Computed values

We ran r2SCAN+rVV10 on a free-standing fluorite (Fm-3m) CeO$_2$(111) slab with 5 cation layers (with 7 H2O taken up on each face per 51 Å² cell) (remark: not checked against measurements) and found that its surface stress component parallel to the 7.67 Å lattice vector (positive = tensile) is -0.34 N/m, its surface stress perpendicular to the 7.67 Å cell edge (tensile positive) is -0.25 N/m and its unsigned shear surface stress along the cell's 7.67 Å side is 0.08 N/m.